Simulation summary

Within r2SCAN+rVV10 on rescaled PBEsol geometries, cleavage through a sheet of Sb on Fe sites in the (110) plane of Fe (Im-3m) (4.55 Sb per nm² or 1 per 4 primitive cells of the plane, neutral cell, cut between atomic planes 1.97 Å apart) (remark: the same calculation in PBEsol missed its lab check) is found to have a change in relaxed ideal work of fracture per Sb atom (energy at the new surface minus that in the bulk, negative if embrittling) of -2.28 eV and a relative change in relaxed work of separation with respect to the pure crystal of -27.6 %.
Cleavage along a (111) plane doped with Sb at Al sites in Al (Fm-3m) (3.63 Sb atoms/nm² (1 per 4 primitive surface cells), charge-neutral supercell, cleaved between atomic layers 2.30 Å apart) was studied in DFT (r2SCAN) (remark: this method missed its lab check), where its change in relaxed ideal work of fracture per Sb atom (energy at the new surface minus that in the bulk, negative if embrittling) equals -1.50 eV and its relative change in relaxed work of separation with respect to the pure crystal equals -46.1 %.